Computed values

[r²SCAN+rVV10 shifted to the HSE06 gap] CaBi₂Se₄ (space group R3̄m): refractive index perpendicular to the c axis at 589 nm = 4.22, refractive index for 589 nm light polarised parallel to the c-axis = 3.74
[r²SCAN+rVV10 shifted to the HSE06 gap] Cs₃Pb₂PaTe₆ (space group C2/m): index of refraction at 589 nm for light polarized perpendicular to the ab-plane = 2.72, b-axis refractive index at 589 nm = 3.39, index of refraction along a at a wavelength of 589 nm = 3.40
[r²SCAN shifted to the HSE06 gap] Na3Ce2YS6 (space group C2/m): index of refraction at 589 nm for light polarized perpendicular to the ab-plane = 2.04, index of refraction along a at a wavelength of 589 nm = 2.17, b-axis refractive index at 589 nm = 2.17
[r²SCAN shifted to the HSE06 gap] hexagonal sodium phosphide (space group P6₃/mmc): refractive index perpendicular to the c axis at 589 nm = 2.83, refractive index for 589 nm light polarised parallel to the c-axis = 3.06
[r²SCAN+rVV10 shifted to the HSE06 gap] Ba₂SnS₄ (space group P2₁/c): n(589 nm) at 12° from the a axis = 2.35, b-axis refractive index at 589 nm = 2.36, n(589 nm) at 11° from c = 2.39
[r²SCAN shifted to the HSE06 gap+SOC] BiAsO₃ (space group P2₁/c): b-axis refractive index at 589 nm = 2.33, n(589 nm) at 24° from the a axis = 2.38, n(589 nm) at 57° from c = 2.42
[r²SCAN+U shifted to the HSE06 gap] Ca₂CrNbO₆ (space group I4/m): refractive index perpendicular to the c axis at 589 nm = 2.21, refractive index for 589 nm light polarised parallel to the c-axis = 2.24
[r²SCAN shifted to the HSE06 gap] EuAl₂As₂O₇ (space group R32): refractive index perpendicular to the c axis at 589 nm = 1.79, refractive index for 589 nm light polarised parallel to the c-axis = 1.73